At the GW (G0W0@PBE) level, Ba2 Hf1 O4 (I4/mmm, no. 139) shows a calculated band gap of 4.69 eV. At the rSCAN level, lonsdaleite (C) (P63/mmc) (-2% biaxial strain in the (0001) plane) shows a mean electron effective mass of 0.36 electron masses. Experimentally, unstrained C (diamond, Fd-3m) has an electron mass of 0.386 m_e (single crystal, conductivity, time-resolved cyclotron resonance). According to GGA-PBEsol, gamma-Nb₄N₃ (-3.6% biaxial strain in the (001) plane) has a density of states within about 0.2 eV of the Fermi level of 0.388 states/eV per atom, an energy relative to the unstrained cell of 79.11 meV/atom and a mean in-plane stress, positive in tension of -32.72 GPa. At the LDA level, trigonal Te (P3221) (remark: doubtful: the gap is so narrow that the bands may be crossed or inverted) shows a calculated smallest direct gap of 0.041 eV. Experimentally, it has a band gap of 0.33 eV (hexagonal). At the SevenNet-0 (machine-learned potential) level, KLaZr2O6 (P4/mmm) shows a bulk modulus of 159 GPa. According to PET-OMat-S (machine-learned potential), MnHgTe2 (R3m) (remark: not the ground state) has a formation energy of -0.13 eV per atom. According to r²SCAN, Ag9 Au1 In1 Sn1 (Pm, no. 6) (remark: doubtful: it includes the strain energy of another functional's geometry) has a formation energy of -0.01 eV per atom. According to LDA, 4H-silicon carbide (P6₃mc, no. 186) (-1% biaxial strain in the (0001) plane) has an energy relative to the unstrained cell of 4.001 meV/atom and a mean in-plane stress, positive in tension of -6.457 GPa. According to GGA-PBEsol, Cu1 O2 Ti1 (R3̄m, no. 166) has a lattice constant a of 2.914 Å, a lattice constant c of 17.88 Å, a density of 5.434 g/cm³, a mean distance to the nearest neighbour of 1.900 Å, a shortest distance from O to its first shell of neighbours of 1.860 Å and a longest distance from O to its first shell of neighbours of 2.021 Å. According to GGA-PBE, Cd1 O6 Zn5 (Pmm2, no. 25) (+2.4% biaxial strain in the (001) plane, other dimensions held) has a mean electron effective mass of 0.07 electron masses. According to GGA-PBEsol, ordered Hf₀.₅Zr₀.₅GeO₄ (I4̄, no. 82) (-3% biaxial strain in the (001) plane) has a volume of 10.0 Å³ per atom. According to GGA-PBEsol, Mo1 Ru1 (P6̄m2, no. 187) has a volume of 14.3 Å³ per atom. According to HSE06@PBE, Al3 N4 Y1 (Pm, no. 6) has a calculated band gap of 3.48 eV. According to MACE-MPA-0 (machine-learned potential), Ce1 O6 Th2 (Immm, no. 71) (+0.8% uniaxial strain along [001]) has an energy relative to the unstrained cell of 0.540 meV/atom and a uniaxial stress, positive in tension of 1.494 GPa. At the GGA-PBEsol level, In2GaAl2P5 (Cm) (on the lattice of In2GaAl2As5) shows a mean distance to the nearest neighbour of 2.486 Å and a mean distance from the P site to its 4 nearest neighbours of 2.529 Å. According to SevenNet-0+D3(BJ) (machine-learned potential), HfSnSi2O8 (I-4m2) has a lowest optical phonon at the zone centre (negative if imaginary) of 136.7 cm⁻¹. At the GGA-PBEsol level, Ba1 Pt5 (P6/mmm, no. 191) (+0.5% biaxial strain in the (11-20) plane) shows a density of states within about 0.2 eV of the Fermi level of 0.622 states/eV per atom, an energy relative to the unstrained cell of 0.934 meV/atom and a mean in-plane stress, positive in tension of 1.451 GPa. According to GGA-PBE, Hf1 N8 Sn5 (I4̄, no. 82) has a mean electron effective mass of 0.11 electron masses. At the GGA-PBE level, hexagonal PtPb shows a density of states within about 0.2 eV of the Fermi level of 0.516 states/eV per atom and a mean Fermi velocity of 7.609 10⁵ m/s. At the SevenNet-l3i5 (machine-learned potential) level, Al1 Si1 W6 (Pm3̄, no. 200) shows a longitudinal speed of sound in a polycrystal of 4.779 km/s, a transverse speed of sound in a polycrystal of 2.261 km/s and an elastic Debye temperature of 302.5 K. According to HSE06@PBE, a sheet of In6TeS5 (+0.75% uniaxial strain along a shortest lattice vector) has a calculated band gap of 2.64 eV. According to MACE-MPA-0 (machine-learned potential), ordered LiTa₀.₅Nb₀.₅O₃ (R3̄, no. 148) (-3% biaxial strain in the (0001) plane) has a volume of 10.6 Å³ per atom. At the rSCAN level, MgCd2Te3 (I-4m2) (remark: doubtful: it includes the strain energy of another functional's geometry) shows a formation energy of -0.72 eV per atom. According to revPBE, Gd1 O2 Y1 (R3m, no. 160) (+2% biaxial strain in the (0001) plane) has a mean Fermi velocity of 1.675 10⁵ m/s and a largest spin moment on one atom of 6.774 μB.